A substitutional iridium impurity at the titanium site (IrTi) in tetragonal SrTiO3 [#140] (charge 0, spin 1/2, about C1 symmetry, nucleus: Sr with 12 O at 2.65 to 2.87 Å, 3.38 Å from the atom with the most spin) was studied in r2SCAN on HSE06 geometries (remark: some of the distortion may be the host's own; the sign means little, as η is near 1), where its nuclear quadrupole coupling constant of ⁸⁷Sr equals -5.97 MHz.